ordered Ge1.5Si1.5N4 [#143], tin incorporated on the germanium sublattice (Sn_{Ge}) (site 1 of 2), 1 out of 6; LAK; calculated widest gap near the Fermi level 4.002 eV; calculated gap between filled and empty levels 4.002 eV
Ba5V5O14 [#164], yttrium incorporated on the barium sublattice (Y_{Ba}) (9-fold site), 1 out of 5; MS0 (remark: doubtful: it includes the strain energy of another functional's geometry); substitution energy 0.64 eV